Computed values

Calculations on CdHgS$_{2}$ (Pna2$_{1}$, #33) ((001)-plane biaxial strain: -0.75%) with DD-r2SCANH+SOC yield a theoretical electronic band gap of 1.5 eV.